Task: estimate the rSCAN result for CsCl-type SrS (pressurized to 3 GPa).
Answer: mean electron mass 0.35 m_e

Q: What does DFT-PBEsol give for Sr₆TeS₄Se in No. 12 (pressurized to 0.5 GPa) (remark: doubtful)?
A: The mean electron mass is 0.39 m_e.

Task: estimate the DFT-PBEsol result for SrInAlS4 in P4/nbm (on the lattice of SrGaAlS4).
Answer: mean electron mass 0.28 m_e

Q: What does r2SCAN+D4 give for C₆H₈B₂O₄ in No. 2 ((010) biaxial strain, ε = +2.4%)?
A: The mean electron mass is 1.66 m_e.